First-principles data

tetragonal NdPr2Si2(111) in P4/mbm, no. 127; r2SCAN; work function: 3.5 eV
rocksaline MoMgN2; HSE06; computed least direct gap: 2.44 eV; density: 6.48 g/cm³; energy above competing phases: -234 meV/atom
orthorhombic RuNbB(201) in Pmma, no. 51; r2SCAN (remark: on (201), O nearest to Nb, H to B); barrier to splitting adsorbed H2O in r2SCAN: 0.08 eV
orthorhombic SnRh3Mg2(010) in Cmmm, no. 65; r2SCAN; work function: 4.2 eV
triclinic Fe3Ca3N5 in P-1, no. 2; r2SCAN; largest atomic moment: 3.00 μB; magnetisation: 0.00 T
tetragonal MgLa2O2Se2 in P-4m2, no. 115; DD-r2SCANH with spin-orbit coupling; computed band gap: 4.2 eV
cubic VNb3(310) in Fm-3m, no. 225; r2SCAN; work function: 3.7 eV
tetragonal Zn4Hg4Mg7PbS16 in I-4, no. 82; r2SCANh; computed band gap: 1.4 eV
orthorhombic CrCuO4 in Cmcm, no. 63; HSE06; computed least direct gap: 3.40 eV; density: 4.09 g/cm³; energy above competing phases: 57 meV/atom
TaNb2C2 in Immm; r2SCAN; net moment: 0.0 μB per atom
cubic TiHfBa2O6 in Fm-3m, no. 225; r2SCAN; volume: 14 Å³ per atom
Al2GeS in I-42d; r2SCAN+rVV10; bulk modulus: 71 GPa